Computed values

formula; symmetry; case; method; remark; result
GeSi5C5Sn; Cm; +2.4% shear strain between [100] and [010]; DFT (PBE); -; density of states within about 0.4 eV of the Fermi level 0.090 states/eV per atom
tetragonal Mo5Ge3; I4/mcm; -; revPBE; -; density of states within about 0.4 eV of the Fermi level 0.690 states/eV per atom
trigonal Al10TiW; P312; -; WC; doubtful; density of states within about 0.4 eV of the Fermi level 0.469 states/eV per atom
NbMo3O8; Cmmm; -; r2SCAN meta-GGA; -; density of states within about 0.4 eV of the Fermi level 0.329 states/eV per atom
HfW3Ge2Si6; Cm; -; DFT (PBE); -; density of states within about 0.4 eV of the Fermi level 0.249 states/eV per atom
hexagonal VTaN2; P-6; uniaxially strained by +1.5% along [1-100]; DFT (PBE); -; "density of states within about 0.4 eV of the Fermi level 0.249 states/eV per atom; energy relative to the unstrained cell 2.786 meV/atom; uniaxial stress, positive in tension 5.700 GPa"
monoclinic VHfO4; P21/c; -; DFT (PBE); doubtful: the average over energy may be far from the value at the Fermi level itself, and can even change the other way; density of states within about 0.4 eV of the Fermi level 0.418 states/eV per atom
tetragonal Nb5Ta5Si6; I-4; biaxially strained by +2.4% in the (001) plane; DFT-LDA; -; density of states within about 0.4 eV of the Fermi level 0.427 states/eV per atom
orthorhombic WNb3O8; Cmmm; P = 12 GPa; r2SCAN meta-GGA; -; density of states within about 0.4 eV of the Fermi level 0.400 states/eV per atom
orthorhombic MoWP2I2; Pmc21; uniaxially strained by -1% along [001]; r2SCAN+rVV10; -; density of states within about 0.4 eV of the Fermi level 0.548 states/eV per atom
hexagonal Nb5N6; P63/mcm; uniaxial [11-20] strain of +3.6%, laterally clamped; DFT (PBEsol); doubtful; density of states within about 0.4 eV of the Fermi level 0.294 states/eV per atom
monoclinic Ir2CoRuSi8; P2/m; uniaxially strained by -1.5% along [010]; DFT (PBE); -; "density of states within about 0.4 eV of the Fermi level 0.430 states/eV per atom; energy relative to the unstrained cell 0.533 meV/atom; uniaxial stress, positive in tension -0.778 GPa"
trigonal Sn2Si; P3m1; -; DFT (PBE); -; density of states within about 0.4 eV of the Fermi level 0.174 states/eV per atom
Ni; -; -; r2SCAN+rVV10; doubtful: the average over energy may be far from the value at the Fermi level itself, and can even change the other way; density of states within about 0.4 eV of the Fermi level 1.863 states/eV per atom
trigonal Re4S5SeTe2; P3m1; -; rev-vdW-DF2; -; density of states within about 0.4 eV of the Fermi level 0.751 states/eV per atom
TiNbC2; Fd-3m; -; MS2; -; density of states within about 0.4 eV of the Fermi level 0.309 states/eV per atom
orthorhombic CoMn3La4Si4; Pmm2; -; PW91; -; "density of states within about 0.4 eV of the Fermi level 0.867 states/eV per atom; spin polarisation near the Fermi level -41.66 %; largest spin moment on one atom 1.792 μB"
AuCuMn2Sb2; Cm; +1% uniaxial strain along [001], other dimensions held; DFT (PBE); -; "density of states within about 0.4 eV of the Fermi level 0.352 states/eV per atom; largest spin moment on one atom 4.073 μB; energy relative to the unstrained cell 0.566 meV/atom; uniaxial stress, positive in tension 1.018 GPa"
monoclinic V3Se4; C2/m; (010)-layered antiferromagnetic order; LAK; -; "density of states within about 0.4 eV of the Fermi level 0.320 states/eV per atom; largest spin moment on one atom 1.874 μB"
trigonal MoTaS2Se2; P3m1; biaxially strained by +3% in the (0001) plane; rev-vdW-DF2; doubtful: the average over energy may be far from the value at the Fermi level itself, and can even change the other way; density of states within about 0.4 eV of the Fermi level 0.382 states/eV per atom
CeC3O6H3; R3m; +2% biaxial strain in the (0001) plane; r2SCAN meta-GGA; -; "density of states within about 0.4 eV of the Fermi level 0.219 states/eV per atom; spin polarisation near the Fermi level 100 %; largest spin moment on one atom 0.967 μB"
monoclinic Ni3Co5Fe8; P2/m; -; DFT (PBE); -; "density of states within about 0.4 eV of the Fermi level 0.967 states/eV per atom; spin polarisation near the Fermi level -67.11 %; largest spin moment on one atom 2.749 μB"
tetragonal Co8MoNb3; P-4m2; P = 12 GPa; DFT (PBEsol); doubtful: a missing or small moment may come from starting with too little spin, or none; density of states within about 0.4 eV of the Fermi level 1.549 states/eV per atom
monoclinic Ag8LuKSb4; C2/m; -; DFT (PBE); -; density of states within about 0.4 eV of the Fermi level 0.206 states/eV per atom
HfVTi2O8; Cmm2; -0.5% biaxial strain in the (100) plane; DFT (PBEsol); doubtful: the average over energy may be far from the value at the Fermi level itself, and can even change the other way; density of states within about 0.4 eV of the Fermi level 0.282 states/eV per atom
monoclinic MoWO4; P21/c; in the unit cell of WTiO4; DFT (PBEsol); -; density of states within about 0.4 eV of the Fermi level 0.458 states/eV per atom
HfTi3Si8; Amm2; -3% biaxial strain in the (100) plane, other dimensions held; DFT (PBEsol); -; "density of states within about 0.4 eV of the Fermi level 0.252 states/eV per atom; energy relative to the unstrained cell 29.05 meV/atom; mean in-plane stress, positive in tension -10.85 GPa"
cubic WP2; Pa-3; -; r2SCAN meta-GGA; -; "density of states within about 0.4 eV of the Fermi level 1.231 states/eV per atom; energy relative to the C2/m structure 771.7 meV/atom"
tetragonal GaCuCoCr; P4mm; P = 12 GPa; DFT (PBE); -; "density of states within about 0.4 eV of the Fermi level 0.784 states/eV per atom; largest spin moment on one atom 2.737 μB"
hexagonal SbVS4; P-6m2; FM ordering; vdW-DF-cx; -; "density of states within about 0.4 eV of the Fermi level 0.529 states/eV per atom; spin polarisation near the Fermi level -16.52 %; largest spin moment on one atom 0.753 μB"
orthorhombic ScB3N4; Imm2; in the unit cell of AlB3N4; PBE+D3(BJ); -; density of states within about 0.4 eV of the Fermi level 0.102 states/eV per atom
ZrNbN2; Pmmn; -; rev-vdW-DF2; -; density of states within about 0.4 eV of the Fermi level 0.359 states/eV per atom